DFT results

According to PBEsol, the B19 TiAu (100) surface (18.4-Å-thick slab) has an electronic DOS in a window of about ±0.2 eV centered on the Fermi energy of 1.140 states/eV per atom, a spin polarisation of the electronic states near the Fermi level of 2.34 % and a maximum spin magnetic moment on a single atom of 0.736 Bohr magnetons.
At the HSE06 level, a neutral Zr antisite on the In site in Zr$_2$AgIn (I4/mmm, No. 139) (supercell size: 32 atoms, reference: pure elements) (remark: doubtful: it includes the strain energy of another functional's geometry) shows an E$_f$ of 1.53 eV.
According to HSE06, a neutral Zn interstitial in Ca$_3$Zn (Cmcm, No. 63) (24-atom host supercell) has an electronic DOS in a window of about ±0.4 eV centered on the Fermi energy of 0.763 states/eV per atom.
According to r2SCAN, an Ag-for-Ca substitution in ordered Sr$_{0.75}$Ca$_{0.25}$F$_2$ (I4/mmm, No. 139) (1-in-4 replacement) (remark: doubtful: the run may have ended in a false, metastable or unconverged electronic or spin state) has a theoretical HOMO-LUMO gap of 0.000 eV.
According to PBEsol, Cs2PtI2Br2 (Pmm2) has a polycrystalline shear modulus in the Voigt-Reuss-Hill approximation of 5.39 GPa, an isotropic Young's modulus in the Voigt–Reuss–Hill (VRH) scheme of 13.47 GPa, a highest Γ-point phonon frequency of the simulation cell of 211.4 cm⁻¹, a Poisson's ratio ν$_H$ in the Hill approximation of 0.249, a longitudinal sound speed in the polycrystalline material of 1.858 km s⁻¹ and a transverse sound velocity v$_t$ of the polycrystalline aggregate of 1.074 km s⁻¹.
At the PET-OMat-S (machine-learned potential) level, ordered Cs$_{0.2}$Rb$_{0.8}$I (Immm, No. 71) shows a minimum optical phonon frequency ω$_{min}$ at the Γ point (imaginary modes negative) of 21.29 cm⁻¹.
According to r2SCAN, the LaTi$_2$Ga$_4$ (100) surface (I4/mmm, No. 139) (10.3-Å-thick slab) has a WF of 4.34 eV.
According to BEEF-vdW, CdSn$_4$Te$_5$ (I4/mmm, No. 139) (remark: doubtful: it includes the strain energy of another functional's geometry) has an E$_f$ of -0.28 eV atom⁻¹.
At the PBEsol+SOC level, MnCu2In (Fm-3m) shows a theoretical band gap of 0.00 eV.
According to optB86b-vdW, a neutral P vacancy (site 1 of 3) in Y2RuNi3P4 (P-4m2) (30-atom cell) has an electronic DOS in a window of about ±0.4 eV centered on the Fermi energy of 0.520 states/eV per atom.
According to PET-OMat-S (machine-learned potential), the (10-10) surface of YPtSn (P-62m) (19.3 Å film) has a γ$_{surf}$ of 1.14 J/m2.
At the HSE06 level, a neutral Se vacancy (site 1 of 2) in ordered Cs$_{0.5}$Rb$_{0.5}$LiSe (P4mm, No. 99) (supercell size: 48 atoms, reference: pure elements) (remark: doubtful: it includes the strain energy of another functional's geometry) shows an E$_f$ of 4.71 eV.
At the revM11 level, sulphotsumoite (Bi$_3$Te$_2$S) (remark: doubtful) shows a theoretical width of the largest electronic gap close to E$_F$ of 2.762 eV and a theoretical HOMO-LUMO gap of 2.762 eV.
At the MS-B86bl level, a neutral Zn vacancy in CaAg$_2$Zn$_2$ (I4/mmm, No. 139) (supercell size: 25 atoms, reference: pure elements) (remark: doubtful: it includes the strain energy of another functional's geometry) shows an E$_f$ of 0.75 eV.
At the r2SCAN level, a (100) film of BeTl2SiTe4 (about 8 Å thick (on the ordered crystal's own axes), with Se for the outermost Te) shows a theoretical E$_g$^dir of 0.970 eV.
At the PBEsol level, BeZnS$_2$ (Pmn2$_1$, No. 31) shows an E$_f$ of -0.93 eV atom⁻¹.
At the PBEsol level, the (100) surface of Sr2ScO3Cl (P4/nmm) (10.2 Å film) shows a theoretical E$_g$^dir of 3.088 eV.
According to rev-vdW-DF2, the (010) surface of HfPtSi (P21/m) (3.9 Å film) has a WF of 4.71 eV.
According to HSE06, the (110) surface of Ca2NH (Fd-3m) (8.8 Å film) has a γ$_{surf}$ of 1.29 J/m2.
According to HISS, Np2TaRh9 (P-3m1) (remark: doubtful: the cell isn't fully relaxed) has a cell volume per atom of 15.5 Å³/atom.
According to r2SCAN, a Hf-for-Nb substitution in La$_3$NbO$_7$ (C222$_1$, No. 20) (1-in-4 replacement) has a length of lattice vector a of 7.751 angstrom, a b of 11.08 angstrom, a lattice parameter c of 7.850 angstrom, a mean distance between the dopant and its 6 nearest neighbours of 2.098 angstrom and a volume change per atom of 0.318 %.
According to HSE06, the MnFe$_3$ (0001) surface (P6$_3$/mmc, No. 194) (7.8-Å-thick slab) (remark: doubtful: it includes the strain energy of another functional's geometry) has a γ$_{surf}$ of 1.84 J/m2.
At the r2SCAN level, Ag$_2$CdGeTe$_4$ (I$\bar{4}$, No. 82) shows an E$_f$ of -0.22 eV atom⁻¹.
At the HSEsol level, the ordered Ag$_3$In$_{0.5}$Al$_{0.5}$ (11$\bar{2}$0) surface (R$\bar{3}$, No. 148) (7.6-Å-thick slab) (remark: doubtful: it includes the strain energy of another functional's geometry) shows a γ$_{surf}$ of 0.97 J/m2.
At the r2SCAN level, NaCuTiF6 (P312) shows an E$_f$ of -3.01 eV atom⁻¹.
According to PBEsol, La$_3$Cu (P4/mmm, No. 123) has an E$_f$ of -0.04 eV atom⁻¹.
At the r2SCAN level, the Zr$_3$RhNi$_2$Ga$_3$ (10$\bar{1}$0) surface (P$\bar{6}$2m, No. 189) (6.0-Å-thick slab) shows a γ$_{surf}$ of 2.32 J/m2.
According to r²SCAN+SOC, the (10-10) surface of Mg3La3PdIn2 (P-62m) (6.6 Å film) (remark: doubtful) has an electronic DOS in a window of about ±0.2 eV centered on the Fermi energy of 1.261 states/eV per atom.
At the r2SCAN level, a Ge-for-Ni substitution in Ba$_3$NiO$_4$ (R$\bar{3}$c, No. 167) (1-in-4 replacement) shows a substitution energy of -1.32 eV.
According to HSE06, the Mg$_3$Y$_3$Au$_2$Cu (10$\bar{1}$0) surface (P$\bar{6}$2m, No. 189) (13.0-Å-thick slab) has a WF of 3.20 eV.
At the r2SCAN level, a Co-for-Ni substitution in Ru$_2$Ni (Cmcm, No. 63) (1-in-12 replacement) shows a substitution energy of 0.26 eV.
At the HSE03 level, the PrAlH$_6$ (11$\bar{2}$0) surface (R$\bar{3}$m, No. 166) (9.4-Å-thick slab) shows a theoretical band gap of 2.93 eV.